At the r2SCAN, from the optical spectrum level, orthorhombic NiPdTe (Pnma, no. 62) shows a free-carrier plasma frequency ω_p of 3.66 eV.
According to r2SCAN+D4, orthorhombic copper(I) sulfate (Fddd, no. 70) has an atomic volume of 12.2 Å3/atom.
According to r2SCAN+rVV10, trigonal Pb2Al2Te5 (P-3m1, no. 164) has an enthalpy of formation of -0.43 eV/atom.
According to GW (G0W0@r2SCAN), 1T-Sc2CCl2 (P-3m1) has a calculated bandgap of 1.96 eV.
According to G0W0 with spin-orbit coupling, Zn2Sn2SbP3 (Pmm2) has a calculated bandgap of 0.41 eV.
At the Boltzmann equation in PET-OMAD (on a structure that the potential relaxed and DFT didn't) level, tetragonal ordered Ge0.25Si0.75 (I-42d, no. 122) (temperature: 300) shows a mean LTC at room temperature (phonon Boltzmann equation, machine-learned force field) of 53.20 W m⁻¹ K⁻¹, a MLIP-BTE lattice thermal conductivity κ_L in the best-conducting direction at room temperature of 54.00 W m⁻¹ K⁻¹, a Boltzmann-transport lattice thermal conductivity κ_l along the poorest-conducting direction at room temperature from a machine-learned force field of 51.6 W m⁻¹ K⁻¹, a κ_L anisotropy (max/min) at room temperature from the phonon BTE with an ML potential of 1.05, an isotopically pure mean κ_L at room temperature (MLIP, BTE) of 57.00 W m⁻¹ K⁻¹ and an average phonon linewidth as a percentage of frequency at room temperature from a BTE calculation with a machine learning potential (MLP) of 0.5 %. Experiment gives Ge0.25Si0.75 (alloy, amorphous) a thermal conductivity of 0.76 W/(m K) (film, differential 3-omega).
At the a relaxation time of 10 fs in r2SCAN with spin-orbit coupling level, orthorhombic Na2AuBi (Cmcm, no. 63) (temperature: 600, doping: 19) shows a maximum n-type power factor at 600 K (τ = 10 fs) of 24.8 μW/(cm K²) and a (S²σ)_max for hole doping (CRTA, τ = 10 fs, T = 600 K) of 43.9 μW/(cm K²).
According to r2SCAN+rVV10, orthorhombic AlC2N3Te (Pmmn, no. 59) has an enthalpy of formation of -0.04 eV/atom.